With transition-state theory on optB88-vdW//r2SCAN+rVV10, we obtain for the reaction Mo(NtBu)2(NMe2)2 → C12H29MoN4* + H* (by C-H scission; Mo(NtBu)2(NMe2)2 = bis(tert-butylimido)bis(dimethylamido)molybdenum) on clean W(110) (1.48 nm² cell, gas at 10 Pa) (remark: r2SCAN+rVV10 missed its lab check on sticking probabilities; with estimated vibrations) a log10 of the net rate per site in s⁻¹ at 150 °C, for this reaction in the absence of competing ones of 4.2, a log10 of the net rate per site in s⁻¹ at 250 °C, for this reaction in the absence of competing ones of 4.1, a log10 of the net rate per site in s⁻¹ at 350 °C, for this reaction in the absence of competing ones of 4.1 and a log10 of the net rate per site in s⁻¹ at 450 °C, for this reaction in the absence of competing ones of 4.0.

With transition-state theory on r2SCAN+rVV10, we obtain for the reaction N-H* + HfCl4 → N-HfCl3* + HCl at a full inhibitor layer of benzenethiol (bound by PhSH + NH2* → C6H5S* + NH3; 3.4 per nm²) on amorphous Si₃N₄ surface with 4.3 NH₂ nm⁻² and 4.3 NH nm⁻² (1.16 nm² cell, gas at 10 Pa) (remark: not checked against measurements; its edge-sharing tetrahedra may be unusually reactive; one patch of a glass that a learned potential made; the slab has a lower form; with estimated vibrations) a log10 of the net rate per site in s⁻¹ at 150 °C, for this reaction in the absence of competing ones of -17.1, a log10 of the net rate per site in s⁻¹ at 250 °C, for this reaction in the absence of competing ones of -14.2 and a log10 of the net rate per site in s⁻¹ at 350 °C, for this reaction in the absence of competing ones of -12.2.

With transition-state theory on rev-vdW-DF2//r2SCAN+rVV10, we obtain for the reaction Cl* + BuSH → SBu* + HCl (BuSH = butanethiol) on Si(100)-(2×1):Cl with one Cl per dimer atom (1.18 nm² cell, gas at 10 Pa) (remark: this method missed its lab check on sticking probabilities; the saddle covers only part of the step) a log10 of the net rate per site in s⁻¹ at 150 °C, for this reaction in the absence of competing ones of -6.1, a log10 of the net rate per site in s⁻¹ at 250 °C, for this reaction in the absence of competing ones of -5.2, a log10 of the net rate per site in s⁻¹ at 350 °C, for this reaction in the absence of competing ones of -4.6 and a log10 of the net rate per site in s⁻¹ at 450 °C, for this reaction in the absence of competing ones of -4.1.

Calculations on the reaction Ge-H* + SnCl4 → Ge-Cl* + SnHCl3 on Ge(100)-(2×1):H with one H per dimer atom (1.28 nm² cell, gas at 10 Pa) with transition-state theory on optB88-vdW//r2SCAN+rVV10 (remark: r2SCAN+rVV10 missed its lab check on sticking probabilities) yield a log10 of the net rate per site in s⁻¹ at 150 °C, for this reaction in the absence of competing ones of -2.5, a log10 of the net rate per site in s⁻¹ at 250 °C, for this reaction in the absence of competing ones of -2.0, a log10 of the net rate per site in s⁻¹ at 350 °C, for this reaction in the absence of competing ones of -1.6 and a log10 of the net rate per site in s⁻¹ at 450 °C, for this reaction in the absence of competing ones of -1.3.

Calculations on the reaction MoF6 → MoF5* + F* at a full inhibitor layer of acetylacetone (enol) (bound by Hacac → C5H7O2* + ½ H2; 3.4 per nm²) on bare TiN(100) surface (1.78 nm² cell, gas at 10 Pa) with transition-state theory on r2SCAN+rVV10 (remark: not checked against measurements; a product has no bond to the surface, and might desorb; each molecule is taken to wait as the bound ion; from a constrained structure, not a true saddle; its electronic state is in doubt; the adsorbed precursor is ionized, so this holds only at about one per cell; the product can fall back, so it assumes a further step that takes 1 s; the top may be a constrained point on the way into the layer; with estimated vibrations) yield a log10 of the net rate per site in s⁻¹ at 250 °C, for this reaction in the absence of competing ones of -2.0, a log10 of the net rate per site in s⁻¹ at 400 °C, for this reaction in the absence of competing ones of 1.1 and a log10 of the net rate per site in s⁻¹ at 550 °C, for this reaction in the absence of competing ones of 1.6.

Calculations on the reaction C5H13O3Si* + H2 → C5H14O3Si + H* at a full inhibitor layer of trimethoxy(propyl)silane (bound by Si(nPr)(OMe)3 + H* → SiC5H13O2* + CH4O; 2.5 per nm²) on amorphous HfO₂ with 6.7×10¹⁴ OH/cm² (1.19 nm² cell, gas at 10 Pa) with transition-state theory on r2SCAN+rVV10 (remark: this method missed its lab check on layers' densities and losses; a higher saddle may lie on the way; an approximate top, which may be no true saddle; an unconfirmed saddle; one patch of a glass that a learned potential made; the loss may only thin the layer; the reference surface relaxed to a lower form; the saddle may be that of another motion; with estimated vibrations) yield a log10 of the net rate per site in s⁻¹ at 150 °C, for this reaction in the absence of competing ones of -21.6, a log10 of the net rate per site in s⁻¹ at 250 °C, for this reaction in the absence of competing ones of -15.3, a log10 of the net rate per site in s⁻¹ at 350 °C, for this reaction in the absence of competing ones of -11.2 and a log10 of the net rate per site in s⁻¹ at 450 °C, for this reaction in the absence of competing ones of -8.7.

With transition-state theory on r2SCAN+rVV10, we obtain for the reaction MoO2Cl2 → MoO2Cl* + Cl* at a full inhibitor layer of bis(dimethylamino)dimethylsilane (bound by SiMe2(NMe2)2 → SiC6H17N2* + ½ H2; 2.0 per nm²), less one molecule per cell, on clean Mo(110) (1.54 nm² cell, gas at 10 Pa) (remark: not checked against measurements; an upper limit; with estimated vibrations) a log10 of the net rate per site in s⁻¹ at 250 °C, for this reaction in the absence of competing ones of 4.2, a log10 of the net rate per site in s⁻¹ at 400 °C, for this reaction in the absence of competing ones of 4.2 and a log10 of the net rate per site in s⁻¹ at 550 °C, for this reaction in the absence of competing ones of 4.1.

Calculations on the reaction [C4H7O2]* + MoO2Cl2 → Cl* + [C4H7O2]MoO2Cl at a full inhibitor layer of butanoic acid (bound by nPrCOOH + OH* → C4H7O2* + H2O; 3.4 per nm²) on amorphous SiO2 with 4.1 OH per nm² (1.45 nm² cell, gas at 10 Pa) with transition-state theory on rev-vdW-DF2//r2SCAN+rVV10 (remark: not checked against measurements; one patch of a glass that a learned potential made; the slab has a lower form; with estimated vibrations) yield a log10 of the net rate per site in s⁻¹ at 250 °C, for this reaction in the absence of competing ones of -12.7, a log10 of the net rate per site in s⁻¹ at 400 °C, for this reaction in the absence of competing ones of -10.1 and a log10 of the net rate per site in s⁻¹ at 550 °C, for this reaction in the absence of competing ones of -8.4.

With transition-state theory on r2SCAN+rVV10, we obtain for the reaction N-H* + MoCp2H2 → N-MoH2(C5H5)* + CpH (MoCp2H2 = bis(cyclopentadienyl)dihydridomolybdenum) on AlN(0001), with NH2 on three in four of the top Al atoms and NH3 on the rest (1.00 nm² cell, gas at 10 Pa) (remark: this method missed its lab check on sticking probabilities; other bonds change too; the polar slab has an unscreened field) a log10 of the net rate per site in s⁻¹ at 150 °C, for this reaction in the absence of competing ones of -31.2, a log10 of the net rate per site in s⁻¹ at 250 °C, for this reaction in the absence of competing ones of -25.3, a log10 of the net rate per site in s⁻¹ at 350 °C, for this reaction in the absence of competing ones of -21.3 and a log10 of the net rate per site in s⁻¹ at 450 °C, for this reaction in the absence of competing ones of -18.4.

With transition-state theory on r2SCAN+rVV10, we obtain for the reaction O-H* + Hf(MeCp)2Me2 → O-Hf(MeCp)2Me* + CH4 (Hf(MeCp)2Me2 = dimethylbis(methylcyclopentadienyl)hafnium) on amorphous TiO₂ with 4.1×10¹⁴ OH/cm² (1.46 nm² cell, gas at 10 Pa) (remark: this method missed its lab check on sticking probabilities; one patch of a glass that a learned potential made) a log10 of the net rate per site in s⁻¹ at 150 °C, for this reaction in the absence of competing ones of 4.1, a log10 of the net rate per site in s⁻¹ at 250 °C, for this reaction in the absence of competing ones of 4.1, a log10 of the net rate per site in s⁻¹ at 350 °C, for this reaction in the absence of competing ones of 3.9 and a log10 of the net rate per site in s⁻¹ at 450 °C, for this reaction in the absence of competing ones of 3.4.

Calculations on the reaction O-[C3H9Si]* + MoO2Cl2 → O-MoOCl2(O[C3H9Si])* at a full inhibitor layer of (dimethylamino)trimethylsilane (bound by SiMe3(NMe2) + H* → SiC3H9* + C2H7N; 2.7 per nm²) on amorphous MoO3 with 4.1 OH per nm² (a model of molybdenum's native oxide) (1.46 nm² cell, gas at 10 Pa) with transition-state theory on r2SCAN+rVV10 (remark: not checked against measurements; from a constrained structure, not a true saddle; one patch of a glass that a learned potential made; the product can fall back, so it assumes a further step that takes 1 s; with estimated vibrations) yield a log10 of the net rate per site in s⁻¹ at 250 °C, for this reaction in the absence of competing ones of -10.5, a log10 of the net rate per site in s⁻¹ at 400 °C, for this reaction in the absence of competing ones of -11.4 and a log10 of the net rate per site in s⁻¹ at 550 °C, for this reaction in the absence of competing ones of -11.9.

With transition-state theory on optB88-vdW//r2SCAN+rVV10, we obtain for the reaction MoCl5 → MoCl5* (between the inhibitors) at a full inhibitor layer of butylphosphonic acid (bound by BuPO3H2 → PC4H10O3* + H*; 3.8 per nm²) on clean C54-TiSi₂(001) (1.57 nm² cell, gas at 10 Pa) (remark: not checked against measurements; each molecule is taken to wait as the bound ion; from a constrained structure, not a true saddle; the adsorbed precursor is ionized, so this holds only at about one per cell; the product can fall back, so it assumes a further step that takes 1 s; the slab has a lower form; the top may be a constrained point on the way into the layer; with estimated vibrations) a log10 of the net rate per site in s⁻¹ at 250 °C, for this reaction in the absence of competing ones of -5.4, a log10 of the net rate per site in s⁻¹ at 400 °C, for this reaction in the absence of competing ones of -4.8 and a log10 of the net rate per site in s⁻¹ at 550 °C, for this reaction in the absence of competing ones of -5.8.